Calculated properties

Within PBEsol on HSE06 geometries, a vacancy–H defect pair (V_{O}–H_{i}) in alpha-quartz silicon dioxide (charge 0, spin 1/2, about C1 symmetry, nucleus: O with 2 Si at 1.61 to 1.62 Å, 3.36 Å from the atom with the most spin) (remark: this charge is never the stable one) is found to have a ¹⁷O isotropic hyperfine coupling constant of -13.2 MHz, a ¹⁷O dipolar hyperfine coupling T (A∥ = a_iso + 2T) of -1.95 MHz, a quadrupolar coupling constant χ of oxygen-17 of -5.12 MHz and a local spin population from Voronoi analysis of 0.029 electrons.
Within HSE06, Pt on Zn's site in wurtzite ZnO (P63mc) (charge +1, spin 1/2, about Cs symmetry, nucleus: O with 4 Zn at 1.98 to 1.99 Å, 3.4 Å from the atom with the most spin) is found to have a ¹⁷O isotropic hyperfine coupling constant of -11.4 MHz, a ¹⁷O dipolar hyperfine coupling T (A∥ = a_iso + 2T) of -2.38 MHz, a quadrupolar coupling constant χ of oxygen-17 of 0.49 MHz, an asymmetry of the EFG tensor of 0.05, a local spin population from Voronoi analysis of 0.017 electrons and a s-orbital spin population in the atom's PAW sphere of 0.001 electrons.
Within r2SCAN on HSE06 geometries, Mn on the Hf site (MnHf) in monoclinic hafnia (P21/c) (charge -1, spin 2, about C1 symmetry, nucleus: O with 3 Hf at 2.06 to 2.11 Å, 2.72 Å from the atom with the most spin) (remark: in a test radical the isotropic part was over 25% off the all-electron value) is found to have a ¹⁷O isotropic hyperfine coupling constant of -2.56 MHz and a ¹⁷O dipolar hyperfine coupling T (A∥ = a_iso + 2T) of -1.09 MHz.
Within HSE06, Cu on the Ga site (CuGa) in β-gallium(III) oxide (C2/m) (charge -1, spin 1/2, on the Ga site with 6 O at a mean 2.00 Å, about C1 symmetry, nucleus: O with 2 Ga at 1.80 to 1.89 Å and 1 Cu at 2.05 Å, 2.05 Å from the atom with the most spin) is found to have a ¹⁷O isotropic hyperfine coupling constant of -17.7 MHz, a ¹⁷O dipolar hyperfine coupling T (A∥ = a_iso + 2T) of -6.09 MHz, a local spin population from Voronoi analysis of 0.029 electrons, a s-orbital spin population in the atom's PAW sphere of 0.002 electrons and a site-projected net spin of p character (PAW sphere) of 0.026 electrons.